Simulation summary

amorphous Si₃N₄ with 4.3×10¹⁴ cm⁻² NH₂ and 4.3×10¹⁴ cm⁻² NH, reaction [C4H10O3Si]H* + RuO4 → [C4H10O3Si]ORuO2(OH)* at a full inhibitor layer of butyltrihydroxysilane (bound by Si(nBu)(OH)3 + NH2* → SiC4H11O3* + NH3; 3.4 per nm²), 1.16 nm² cell, gas at 10 Pa / transition-state theory on r2SCAN+rVV10 (remark: not checked against measurements; its edge-sharing tetrahedra may be unusually reactive; one patch of a glass that a learned potential made; the slab has a lower form; with estimated vibrations) / Arrhenius activation energy of the surface reaction starting from the adsorbed state at 250 °C 0.74 eV / log10 A (s⁻¹), reaction from the adsorbed state, 250 °C 12.0 / base-10 logarithm of the unimolecular rate constant from the adsorbed state in s⁻¹ at 250 °C 4.8 / log10(k_rev/s⁻¹) at 250 °C -3.4 / log10 of the fraction of impinging molecules that react at 250 °C -7.4
bare Cu(111), reaction RuO4 → RuO3* + O* at a full inhibitor layer of hexafluoroacetylacetone (enol) (bound by Hhfac → C5HO2F6* + ½ H2; 2.7 per nm²), less one molecule per cell,, 1.48 nm² cell, gas at 10 Pa / transition-state theory on optB88-vdW//r2SCAN+rVV10 (remark: not checked against measurements; an unconfirmed saddle; the inhibitors move aside, over an unknown barrier; with estimated vibrations) / Arrhenius activation energy of the surface reaction starting from the adsorbed state at 250 °C 0.70 eV / base-10 logarithm of the unimolecular rate constant from the adsorbed state in s⁻¹ at 250 °C 6.4 / log10(k_rev/s⁻¹) at 250 °C 11.3 / log10 of the forward turnover frequency in s⁻¹ at 250 °C, neglecting the reverse reaction 4.3
amorphous HfO₂ with 6.7×10¹⁴ OH/cm², reaction O-H* + PH2(tBu) → O-PH(tBu)* + H2 (PH2(tBu) = (tert-butyl)phosphine), 1.19 nm² cell, gas at 10 Pa / transition-state theory on optB88-vdW//r2SCAN+rVV10 (remark: r2SCAN+rVV10 missed its lab check on sticking probabilities; one patch of a glass that a learned potential made; other bonds change too; with estimated vibrations) / Arrhenius activation energy of the surface reaction starting from the adsorbed state at 250 °C 2.15 eV / base-10 logarithm of the unimolecular rate constant from the adsorbed state in s⁻¹ at 250 °C -9.1 / log10(k_rev/s⁻¹) at 250 °C 7.2 / log10 of the fraction of impinging molecules that react at 250 °C -16.8
amorphous SiO₂ with 4.1×10¹⁴ OH/cm², reaction O-H* + Ru(cymene)(chd) → O-Ru(cymene)(chd·H)* (Ru(cymene)(chd) = (1,3-cyclohexadiene)(p-cymene)ruthenium) at a full inhibitor layer of (dimethylamino)trimethylsilane (bound by SiMe3(NMe2) + H* → SiC3H9* + C2H7N; 2.8 per nm²), 1.45 nm² cell, gas at 10 Pa / transition-state theory on optB88-vdW//r2SCAN+rVV10 (remark: not checked against measurements; a spectator ligand has slipped on or left its metal; one patch of a glass that a learned potential made; the slab has a lower form; with estimated vibrations) / Arrhenius activation energy of the surface reaction starting from the adsorbed state at 250 °C 2.97 eV / base-10 logarithm of the unimolecular rate constant from the adsorbed state in s⁻¹ at 250 °C -16.7 / log10(k_rev/s⁻¹) at 250 °C 4.6 / log10 of the forward turnover frequency in s⁻¹ at 250 °C, neglecting the reverse reaction -23.0
amorphous TiO₂ with 4.1×10¹⁴ OH/cm², reaction O-H* + RuCpEt(CO)2 → O-Ru(C5H5)(CO)2* + C2H6 (RuCpEt(CO)2 = dicarbonyl(cyclopentadienyl)(ethyl)ruthenium), 1.46 nm² cell, gas at 10 Pa / transition-state theory on optB88-vdW//r2SCAN+rVV10 (remark: r2SCAN+rVV10 missed its lab check on sticking probabilities; one patch of a glass that a learned potential made) / Arrhenius activation energy of the surface reaction starting from the adsorbed state at 250 °C 0.96 eV / base-10 logarithm of the unimolecular rate constant from the adsorbed state in s⁻¹ at 250 °C 3.3 / log10(k_rev/s⁻¹) at 250 °C -2.3 / log10 of the fraction of impinging molecules that react at 250 °C -4.6
amorphous Al₂O₃ with 7.2×10¹⁴ OH/cm², reaction [C2H5O]* + MoOCl4 → Cl* + [C2H5O]MoOCl3 at a full inhibitor layer of ethanol (bound by EtOH + OH* → C2H5O* + H2O; 5.4 per nm²), 1.11 nm² cell, gas at 10 Pa / transition-state theory on optB88-vdW//r2SCAN+rVV10 (remark: not checked against measurements; from a constrained structure, not a true saddle; one patch of a glass that a learned potential made; the slab has a lower form; with estimated vibrations) / Arrhenius activation energy of the surface reaction starting from the adsorbed state at 400 °C 0.38 eV / base-10 logarithm of the unimolecular rate constant from the adsorbed state in s⁻¹ at 400 °C 10.0 / log10(k_rev/s⁻¹) at 400 °C 8.3 / log10 of the fraction of impinging molecules that react at 400 °C -2.2
clean (110) surface of tungsten, reaction HfCp(OMe)3 → C8H13HfO3* + H* (by C-H scission; HfCp(OMe)3 = (cyclopentadienyl)trimethoxohafnium) at a full inhibitor layer of bis(dimethylamino)dimethylsilane (bound by SiMe2(NMe2)2 → SiC4H12N* + C2H6N*; 1.3 per nm²), 1.48 nm² cell, gas at 10 Pa / transition-state theory on rev-vdW-DF2//r2SCAN+rVV10 (remark: not checked against measurements; with estimated vibrations) / Arrhenius activation energy of the surface reaction starting from the adsorbed state at 250 °C 1.14 eV / base-10 logarithm of the unimolecular rate constant from the adsorbed state in s⁻¹ at 250 °C -3.9 / log10(k_rev/s⁻¹) at 250 °C 6.4 / log10 of the fraction of impinging molecules that react at 250 °C -18.3
TiN (100), bare, reaction Ru(PhEt)(Et-chd) → Ru(PhEt)* + Et-chd* (Ru(PhEt)(Et-chd) = (1-ethyl-1,4-cyclohexadiene)(ethylbenzene)ruthenium) at a full inhibitor layer of trimethoxy(propyl)silane (bound by Si(nPr)(OMe)3 → SiC5H13O2* + CH3O*; 1.7 per nm²), less one molecule per cell,, 1.78 nm² cell, gas at 10 Pa / transition-state theory on optB88-vdW//r2SCAN+rVV10 (remark: not checked against measurements; from a constrained structure, not a true saddle; the top may be a constrained point on the way into the layer; with estimated vibrations) / Arrhenius activation energy of the surface reaction starting from the adsorbed state at 250 °C 1.24 eV / base-10 logarithm of the unimolecular rate constant from the adsorbed state in s⁻¹ at 250 °C 3.7 / log10(k_rev/s⁻¹) at 250 °C -6.4 / log10 of the fraction of impinging molecules that react at 250 °C -3.5
a-WO₃ with 4.1 OH/nm² (W native oxide model), reaction O-H* + HfI4 → O-HfI3* + HI, 1.46 nm² cell, gas at 10 Pa / transition-state theory on r2SCAN+rVV10 (remark: this method missed its lab check on sticking probabilities; one patch of a glass that a learned potential made) / Arrhenius activation energy of the surface reaction starting from the adsorbed state at 250 °C 0.52 eV / log10 A (s⁻¹), reaction from the adsorbed state, 250 °C 12.3 / base-10 logarithm of the unimolecular rate constant from the adsorbed state in s⁻¹ at 250 °C 7.4 / log10(k_rev/s⁻¹) at 250 °C 5.9 / log10 of the fraction of impinging molecules that react at 250 °C -0.1
2×1 reconstruction of the Si₀.₅Ge₀.₅ (100) surface terminated with one chlorine per dimerized atom, reaction Cl* + AsH3 → AsH2* + HCl, 1.22 nm² cell, gas at 10 Pa / transition-state theory on ωB97M-V//r2SCAN+rVV10 (remark: r2SCAN+rVV10 missed its lab check on sticking probabilities; one random arrangement of the alloy) / Arrhenius activation energy of the surface reaction starting from the adsorbed state at 250 °C 1.09 eV / base-10 logarithm of the unimolecular rate constant from the adsorbed state in s⁻¹ at 250 °C 0.4 / log10(k_rev/s⁻¹) at 250 °C 6.0 / log10 of the fraction of impinging molecules that react at 250 °C -12.8
clean (0001) surface of ruthenium, reaction [C2H3O2]* + HfCl4 → Cl* + [C2H3O2]HfCl3* at a full inhibitor layer of acetic acid (bound by AcOH → C2H3O2* + ½ H2; 7.6 per nm²), 1.57 nm² cell, gas at 10 Pa / transition-state theory on optB88-vdW//r2SCAN+rVV10 (remark: not checked against measurements; with estimated vibrations) / Arrhenius activation energy of the surface reaction starting from the adsorbed state at 250 °C 1.55 eV / base-10 logarithm of the unimolecular rate constant from the adsorbed state in s⁻¹ at 250 °C -3.0 / log10 of the fraction of impinging molecules that react at 250 °C -16.0
a-Si₂N₂O surface with 1.7 NH₂ nm⁻², 3.4 OH nm⁻² and 3.4 NH nm⁻², reaction N-H* + SnCl4 → N-SnCl3* + HCl, 1.18 nm² cell, gas at 10 Pa / transition-state theory on rev-vdW-DF2//r2SCAN+rVV10 (remark: this method missed its lab check on sticking probabilities; a higher saddle may lie on the way; an upper limit; its edge-sharing tetrahedra may be unusually reactive; one patch of a glass that a learned potential made; the slab has a lower form) / Arrhenius activation energy of the surface reaction starting from the adsorbed state at 250 °C 0.72 eV / base-10 logarithm of the unimolecular rate constant from the adsorbed state in s⁻¹ at 250 °C 6.1 / log10 of the fraction of impinging molecules that react at 250 °C -3.3
Si(100)-(2×1):H with one H per dimer atom, reaction Si-H* + SiCl4 → Si-Cl* + SiHCl3, 1.18 nm² cell, gas at 10 Pa / transition-state theory on HSE06-D3(BJ)//r2SCAN+rVV10 (remark: r2SCAN+rVV10 missed its lab check on sticking probabilities) / Arrhenius activation energy of the surface reaction starting from the adsorbed state at 250 °C 1.55 eV / base-10 logarithm of the unimolecular rate constant from the adsorbed state in s⁻¹ at 250 °C -2.9 / log10(k_rev/s⁻¹) at 250 °C -4.0 / log10 of the fraction of impinging molecules that react at 250 °C -15.2
Cu2O(100) with 5.6 bridging OH per nm² (a model of copper's native oxide), reaction MoO2Br2 → MoO2Br* + Br* (with one of the surface's OH pulled off it and onto the Mo), 1.43 nm² cell, gas at 10 Pa / transition-state theory on rev-vdW-DF2//r2SCAN+rVV10 (remark: this method missed its lab check on sticking probabilities; an electron probably moves on adsorption; its electronic state is in doubt) / Arrhenius activation energy of the surface reaction starting from the adsorbed state at 250 °C 0.32 eV / base-10 logarithm of the unimolecular rate constant from the adsorbed state in s⁻¹ at 250 °C 9.7 / log10 of the forward turnover frequency in s⁻¹ at 250 °C, neglecting the reverse reaction 3.7
amorphous Ta2O5 with 4.7 OH per nm², reaction O-H* + Ru(tmm)(CO)3 → O-Ru(CO)3(tmm·H)* (Ru(tmm)(CO)3 = tricarbonyl(trimethylenemethane)ruthenium) at a full inhibitor layer of acetylacetone (enol) (bound by Hacac + OH* → C5H7O2* + H2O; 3.1 per nm²), less one molecule per cell,, 1.27 nm² cell, gas at 10 Pa / transition-state theory on HSE06-D3(BJ)//r2SCAN+rVV10 (remark: not checked against measurements; one patch of a glass that a learned potential made; the slab has a lower form; with estimated vibrations) / Arrhenius activation energy of the surface reaction starting from the adsorbed state at 250 °C 1.16 eV / base-10 logarithm of the unimolecular rate constant from the adsorbed state in s⁻¹ at 250 °C 1.0 / log10(k_rev/s⁻¹) at 250 °C 4.9 / log10 of the forward turnover frequency in s⁻¹ at 250 °C, neglecting the reverse reaction -4.3
clean (0001) surface of cobalt, reaction Hacac → C5H7O2* + H* (by C-H scission; Hacac = acetylacetone (enol)), 0.84 nm² cell, gas at 10 Pa / transition-state theory on r2SCAN+rVV10 (remark: this method missed its lab check on sticking probabilities) / Arrhenius activation energy of the surface reaction starting from the adsorbed state at 250 °C 0.38 eV / log10 A (s⁻¹), reaction from the adsorbed state, 250 °C 12.4 / base-10 logarithm of the unimolecular rate constant from the adsorbed state in s⁻¹ at 250 °C 8.7 / log10(k_rev/s⁻¹) at 250 °C 4.4 / log10 of the fraction of impinging molecules that react at 250 °C 0.0